| Crystal | Case | Theory | Maximum restoring force F_max on H [eV/Å] | Height gained by the hydrogen atom at the force maximum [angstrom] | Outgoing angle θ_out measured from the normal as the H gets clear of the surface [degrees] | Tangential kinetic energy of the hydrogen atom as it breaks free of the surface [eV] | Lattice kinetic energy as the departing H atom clears the slab [eV] | Largest slab-atom displacement at the moment the ejected H comes clear [angstrom] |
|---|---|---|---|---|---|---|---|---|
| AlN(0001), with OH on three in four of the top Al atoms and H2O on the rest | recoil ejection of H from the surface, kick along the outward normal to the H atom, which has 1 H-O bond to the surface and is outermost, 1.00 nm² cell at 0 K, one trajectory after a recoil of 6.205 eV | r2SCAN molecular dynamics | 5.69 | 0.62 | 52 | 0.43 | 0.14 | 0.36 |